At the PBEsol on HSE06 geometries level, nitrogen on the phosphorus site complexed with a gallium vacancy in zincblende GaP (F-43m) (charge -2, spin 1/2, about C1 symmetry, nucleus: P with 3 Ga at 2.33 to 2.37 Å, 3.44 Å from the atom with the most spin) (remark: the isotropic part lacks core polarization; in a test radical the isotropic part was over 25% off the all-electron value) shows an isotropic ³¹P hyperfine coupling a of 375 MHz and an axial ³¹P hyperfine coupling b (A∥ = a + 2b) of 77.1 MHz. At the PBEsol on HSE06 geometries level, aluminum on the silicon site complexed with phosphorus on the silicon site in sinoite (Si2N2O) (charge +1, spin 1/2, about C1 symmetry, nucleus: P with 1 O at 1.52 Å and 3 N at 1.64 to 1.65 Å, part of the defect, 4.05 Å from the atom with the most spin) (remark: the isotropic part lacks core polarization; in a test radical the isotropic part was over 25% off the all-electron value) shows an isotropic ³¹P hyperfine coupling a of -0.96 MHz and an axial ³¹P hyperfine coupling b (A∥ = a + 2b) of 0.24 MHz. At the PBEsol on HSE06 geometries level, C on P's site next to a vacancy of P in zinc-blende InP (F-43m) (charge +1, spin 1/2, about Cs symmetry, nucleus: P with 4 In at 2.54 to 2.59 Å, 2.54 Å from the atom with the most spin, mean of 2 alike) (remark: this charge is never the stable one; the isotropic part lacks core polarization; in a test radical the isotropic part was over 25% off the all-electron value) shows an isotropic ³¹P hyperfine coupling a of 17.8 MHz and an axial ³¹P hyperfine coupling b (A∥ = a + 2b) of 8.14 MHz.